DFT results

Crystal; Case; Theory; Remark; Result
amorphous InGaZnO4 quenched at 270 K/ps; O atom (neighbours Ga at 1.88 Å (which has 4 O), Ga at 1.97 Å (5 O), In at 2.24 Å (5 O), In at 2.55 Å (6 O)), non-defective cell, melt-quench realization 3, spectrum broadened by 1 eV, photon energies calibrated using the experimental ZnO peak; r²SCAN with a full core hole; "such values missed their lab check; a learned potential made the glass"; "rising-edge energy at 0.25 Mb in the O K-edge absorption spectrum 532.37 eV; spectral centroid E_c of the oxygen K-edge absorption in the range 528 to 548 eV 538.41 eV; O K-edge XANES peak energy (peak 1 of 3) 535.4 eV; energy position of oxygen K-edge XANES peak 2 of 3 538.6 eV; O K-edge XANES peak position (peak 3 of 3) 544.2 eV"
In-Ga-Zn oxide (amorphous, 2:1:1 metal atomic ratio); "O atom (of a hydroxyl; neighbours Ga at 1.87 Å (which has 4 O), Ga at 1.94 Å (6 O); H at 1.007 Å; 1.01 Å from the defect) at interstitial H (charge +1; as a hydroxyl; nearest metals Ga at 2.3 Å, In at 2.4 Å, Ga at 2.5 Å, Ga at 2.8 Å and In at 3.0 Å), broadening width 1 eV, energies corrected to reproduce the experimental peak in ZnO"; r²SCAN with a full core hole; "such values missed their lab check; a learned potential made the glass"; "rising-edge energy at 0.25 Mb in the O K-edge absorption spectrum 534.26 eV; spectral centroid E_c of the oxygen K-edge absorption in the range 528 to 548 eV 540.12 eV; O K-edge XANES peak energy (peak 1 of 2) 537.7 eV; energy position of oxygen K-edge XANES peak 2 of 2 539.5 eV"
In2O3 (amorphous); "O atom (neighbours In at 2.13 Å (which has 5 O), In at 2.15 Å (6 O), In at 2.51 Å (6 O), In at 2.54 Å (6 O); 1.97 Å from the defect) at an O vacancy (charge +2; the missing O was bonded to 4 In; nearest metals In at 2.0 Å, In at 2.4 Å, In at 2.5 Å, In at 2.7 Å and In at 3.2 Å), broadening width 1 eV, energies corrected to reproduce the experimental peak in ZnO"; LAK with a full core hole on r²SCAN geometries; "such values missed their lab check; a learned potential made the glass; includes a lasting rearrangement of the glass"; "rising-edge energy at 0.25 Mb in the O K-edge absorption spectrum 531.27 eV; spectral centroid E_c of the oxygen K-edge absorption in the range 528 to 548 eV 537.77 eV; O K-edge XANES peak energy (peak 1 of 3) 532.9 eV; energy position of oxygen K-edge XANES peak 2 of 3 536.8 eV; O K-edge XANES peak position (peak 3 of 3) 539.6 eV"
a-InZnO (In:Zn = 1:1); O atom (neighbours Zn at 2.01 Å (which has 4 O), In at 2.12 Å (5 O), In at 2.24 Å (5 O)), non-defective cell, melt-quench realization 1, spectrum broadened by 1 eV, photon energies calibrated using the experimental ZnO peak; r²SCAN with half a core hole; "such values missed their lab check; a learned potential made the glass"; "rising-edge energy at 0.25 Mb in the O K-edge absorption spectrum 530.83 eV; spectral centroid E_c of the oxygen K-edge absorption in the range 528 to 548 eV 538.21 eV; O K-edge XANES peak energy (peak 1 of 2) 532.9 eV; energy position of oxygen K-edge XANES peak 2 of 2 538.1 eV"
a-InGaO (In:Ga = 3:1); O atom (neighbours Ga at 1.86 Å (which has 4 O), Ga at 1.90 Å (4 O), In at 2.14 Å (6 O)), non-defective cell, melt-quench realization 1, spectrum broadened by 1 eV, photon energies calibrated using the experimental ZnO peak; LAK with a full core hole on r²SCAN geometries; "such values missed their lab check; a learned potential made the glass"; "rising-edge energy at 0.25 Mb in the O K-edge absorption spectrum 532.60 eV; spectral centroid E_c of the oxygen K-edge absorption in the range 528 to 548 eV 538.40 eV; O K-edge XANES peak energy (peak 1 of 3) 535.3 eV; energy position of oxygen K-edge XANES peak 2 of 3 539.2 eV; O K-edge XANES peak position (peak 3 of 3) 544.7 eV"
a-InZnO (In:Zn = 1:3); O atom (neighbours Zn at 1.95 Å (which has 4 O), Zn at 1.98 Å (4 O), In at 2.08 Å (6 O), In at 2.08 Å (6 O)), non-defective cell, melt-quench realization 3, spectrum broadened by 1 eV, photon energies calibrated using the experimental ZnO peak; r²SCAN with half a core hole; "such values missed their lab check; a learned potential made the glass"; "rising-edge energy at 0.25 Mb in the O K-edge absorption spectrum 532.16 eV; spectral centroid E_c of the oxygen K-edge absorption in the range 528 to 548 eV 539.12 eV; photon energy at the only peak of the oxygen K-edge X-ray absorption spectrum 538.1 eV"
In-Ga-Zn oxide (amorphous, 1:1:2 metal atomic ratio); O atom (neighbours Zn at 1.92 Å (which has 5 O), Ga at 2.06 Å (6 O), Zn at 2.08 Å (4 O), In at 2.12 Å (6 O)), non-defective cell, melt-quench realization 2, spectrum broadened by 1 eV, photon energies calibrated using the experimental ZnO peak; r²SCAN with a full core hole; "such values missed their lab check; a learned potential made the glass"; "rising-edge energy at 0.25 Mb in the O K-edge absorption spectrum 532.23 eV; spectral centroid E_c of the oxygen K-edge absorption in the range 528 to 548 eV 538.69 eV; O K-edge XANES peak energy (peak 1 of 3) 535.1 eV; energy position of oxygen K-edge XANES peak 2 of 3 538.1 eV; O K-edge XANES peak position (peak 3 of 3) 546.6 eV"
In-Ga-Zn oxide (amorphous, 4:1:1 metal atomic ratio); "O atom (neighbours In at 2.05 Å (which has 5 O), In at 2.07 Å (5 O), In at 2.14 Å (4 O); 2.44 Å from the defect) at an O vacancy (charge 0; the missing O was bonded to 4 In; nearest metals In at 1.6 Å, In at 2.0 Å, In at 2.2 Å, In at 2.6 Å and Ga at 3.7 Å), broadening width 1 eV, energies corrected to reproduce the experimental peak in ZnO"; LAK with a full core hole on r²SCAN geometries; "such values missed their lab check; a learned potential made the glass; it may ionize in a larger cell"; "rising-edge energy at 0.25 Mb in the O K-edge absorption spectrum 530.83 eV; spectral centroid E_c of the oxygen K-edge absorption in the range 528 to 548 eV 538.31 eV; O K-edge XANES peak energy (peak 1 of 3) 532.5 eV; energy position of oxygen K-edge XANES peak 2 of 3 535.8 eV; O K-edge XANES peak position (peak 3 of 3) 540.7 eV"
Ga2O3 (amorphous); O atom (neighbours Ga at 1.86 Å (which has 5 O), Ga at 1.90 Å (5 O), Ga at 1.92 Å (5 O)), non-defective cell, melt-quench realization 1, spectrum broadened by 1 eV, photon energies calibrated using the experimental ZnO peak; r²SCAN with a full core hole; "such values missed their lab check; a learned potential made the glass"; "rising-edge energy at 0.25 Mb in the O K-edge absorption spectrum 532.83 eV; spectral centroid E_c of the oxygen K-edge absorption in the range 528 to 548 eV 539.11 eV; O K-edge XANES peak energy (peak 1 of 2) 534.9 eV; energy position of oxygen K-edge XANES peak 2 of 2 539.8 eV"
In-Ga-Zn oxide (amorphous, 10:1:1 metal atomic ratio); "O atom (neighbours In at 2.11 Å (which has 5 O), In at 2.23 Å (6 O), In at 2.25 Å (5 O), In at 2.42 Å (5 O); 2.62 Å from the defect) at an O vacancy (charge 0; the missing O was bonded to 3 In; nearest metals In at 1.8 Å, In at 1.8 Å, In at 3.0 Å, In at 3.2 Å and In at 3.5 Å), broadening width 1 eV, energies corrected to reproduce the experimental peak in ZnO"; r²SCAN with half a core hole; "such values missed their lab check; a learned potential made the glass"; "rising-edge energy at 0.25 Mb in the O K-edge absorption spectrum 530.78 eV; spectral centroid E_c of the oxygen K-edge absorption in the range 528 to 548 eV 537.89 eV; O K-edge XANES peak energy (peak 1 of 4) 533.1 eV; energy position of oxygen K-edge XANES peak 2 of 4 535.4 eV; O K-edge XANES peak position (peak 3 of 4) 537.6 eV; X-ray absorption peak energy E_p (O K edge, 4th of 4 peaks) 544.2 eV"
In-Ga-Zn oxide (amorphous, 3:1:2 metal atomic ratio); O atom (neighbours Ga at 1.96 Å (which has 5 O), In at 2.04 Å (5 O), In at 2.20 Å (5 O), In at 2.24 Å (6 O)), sample from quench run 4, no defects, structurally rearranged to lower energy, line broadening of 1 eV, absolute energy scale set by the measured peak of ZnO; LAK with a full core hole on r²SCAN geometries; "such values missed their lab check; a learned potential made the glass"; "rising-edge energy at 0.25 Mb in the O K-edge absorption spectrum 531.95 eV; spectral centroid E_c of the oxygen K-edge absorption in the range 528 to 548 eV 538.49 eV; O K-edge XANES peak energy (peak 1 of 2) 535.2 eV; energy position of oxygen K-edge XANES peak 2 of 2 537.5 eV"
In-Ga-Zn oxide (amorphous, 1:3:2 metal atomic ratio); mean spectrum of 8 random O atoms, non-defective cell, melt-quench realization 4, spectrum broadened by 1 eV, photon energies calibrated using the experimental ZnO peak; LAK with a full core hole on r²SCAN geometries; "such values missed their lab check; a learned potential made the glass"; "rising-edge energy at 0.25 Mb in the O K-edge absorption spectrum 532.49 eV; spectral centroid E_c of the oxygen K-edge absorption in the range 528 to 548 eV 538.68 eV; photon energy at the only peak of the oxygen K-edge X-ray absorption spectrum 535.9 eV"
a-InGaO (In:Ga = 1:1); random O atom, no defects; r²SCAN with a full core hole; "such values missed their lab check; a learned potential made the glass"; "mean of 32 site-resolved O K-edge NEXAFS onsets (threshold of 0.25 Mb, spectra broadened by 1 eV and calibrated to the experimental peak of ZnO) 532.05 eV; onset energy E_onset of the O K absorption edge at 0.25 Mb (smallest of 32 site values, 1 eV broadening, calibrated against the measured ZnO peak) 530.98 eV; upper end of the range of oxygen K-edge onsets across 32 sites (defined at 0.25 Mb, 1 eV spectral broadening, energy axis calibrated with the measured ZnO peak) 532.88 eV; spread (1 s.d.) of the X-ray absorption onset at the oxygen K edge among 32 sites 0.49 eV; average O K-edge NEXAFS onset energy (7 sites each bonded to 2 In and 1 Ga, 0.25 Mb cross-section criterion, 1 eV broadening, aligned using the experimental ZnO peak) 531.76 eV; average O K-edge NEXAFS onset energy (6 sites each bonded to 2 In and 2 Ga, 0.25 Mb cross-section criterion, 1 eV broadening, aligned using the experimental ZnO peak) 532.39 eV"
amorphous In-Ga-Zn oxide (In:Ga:Zn = 5:1:3); O atom (neighbours Ga at 1.83 Å (which has 4 O), In at 2.03 Å (5 O), In at 2.15 Å (6 O)), defect-free, quenched sample 3, 1 eV broadening, energy scale calibrated to ZnO's measured peak; r²SCAN with half a core hole; "such values missed their lab check; a learned potential made the glass"; "rising-edge energy at 0.25 Mb in the O K-edge absorption spectrum 532.02 eV; spectral centroid E_c of the oxygen K-edge absorption in the range 528 to 548 eV 538.96 eV; O K-edge XANES peak energy (peak 1 of 4) 533.6 eV; energy position of oxygen K-edge XANES peak 2 of 4 536.2 eV; O K-edge XANES peak position (peak 3 of 4) 538.4 eV; X-ray absorption peak energy E_p (O K edge, 4th of 4 peaks) 545.6 eV"
In-Ga-Zn oxide (amorphous, 5:1:6 metal atomic ratio); O atom (neighbours Ga at 1.88 Å (which has 4 O), Zn at 2.02 Å (4 O), In at 2.15 Å (6 O), Zn at 2.19 Å (5 O)), non-defective cell, melt-quench realization 2, spectrum broadened by 1 eV, photon energies calibrated using the experimental ZnO peak; LAK with a full core hole on r²SCAN geometries; "such values missed their lab check; a learned potential made the glass"; "rising-edge energy at 0.25 Mb in the O K-edge absorption spectrum 532.30 eV; spectral centroid E_c of the oxygen K-edge absorption in the range 528 to 548 eV 538.34 eV; O K-edge XANES peak energy (peak 1 of 2) 534.8 eV; energy position of oxygen K-edge XANES peak 2 of 2 538.7 eV"
amorphous In-Ga-Zn oxide (In:Ga:Zn = 1:3:6); O atom (neighbours Zn at 1.95 Å (which has 4 O), Zn at 1.97 Å (4 O), In at 2.03 Å (6 O)), defect-free, quenched sample 4, 1 eV broadening, energy scale calibrated to ZnO's measured peak; r²SCAN with a full core hole; "such values missed their lab check; a learned potential made the glass"; "rising-edge energy at 0.25 Mb in the O K-edge absorption spectrum 531.06 eV; spectral centroid E_c of the oxygen K-edge absorption in the range 528 to 548 eV 538.88 eV; O K-edge XANES peak energy (peak 1 of 4) 534.3 eV; energy position of oxygen K-edge XANES peak 2 of 4 538.6 eV; O K-edge XANES peak position (peak 3 of 4) 541.1 eV; X-ray absorption peak energy E_p (O K edge, 4th of 4 peaks) 547.3 eV"
amorphous In-Ga-Zn oxide (In:Ga:Zn = 1:1:4); "O atom (of a hydroxyl; neighbours Ga at 1.90 Å (which has 4 O), Zn at 2.04 Å (4 O); H at 0.981 Å; 0.98 Å from the defect) at interstitial H (charge +1; as a hydroxyl; nearest metals Ga at 2.4 Å, Zn at 2.6 Å, In at 2.6 Å, Ga at 3.1 Å and Ga at 3.5 Å), 1 eV broadening, energy scale calibrated to ZnO's measured peak"; r²SCAN with a full core hole; "such values missed their lab check; a learned potential made the glass"; "rising-edge energy at 0.25 Mb in the O K-edge absorption spectrum 533.83 eV; spectral centroid E_c of the oxygen K-edge absorption in the range 528 to 548 eV 539.29 eV; photon energy at the only peak of the oxygen K-edge X-ray absorption spectrum 538.4 eV"
In-Ga-Zn oxide (amorphous, 2:1:2 metal atomic ratio); "O atom (of a hydroxyl; neighbours Ga at 2.04 Å (which has 5 O), Ga at 2.07 Å (5 O), Zn at 2.13 Å (5 O); H at 0.974 Å; 0.97 Å from the defect) at interstitial H (charge +1; as a hydroxyl; nearest metals Ga at 2.3 Å, Zn at 2.4 Å, Ga at 2.5 Å, Ga at 2.9 Å and In at 3.3 Å), broadening width 1 eV, energies corrected to reproduce the experimental peak in ZnO"; r²SCAN with a full core hole; "such values missed their lab check; a learned potential made the glass; includes a lasting rearrangement of the glass"; "rising-edge energy at 0.25 Mb in the O K-edge absorption spectrum 534.15 eV; spectral centroid E_c of the oxygen K-edge absorption in the range 528 to 548 eV 539.61 eV; O K-edge XANES peak energy (peak 1 of 3) 536.3 eV; energy position of oxygen K-edge XANES peak 2 of 3 540.4 eV; O K-edge XANES peak position (peak 3 of 3) 544.3 eV"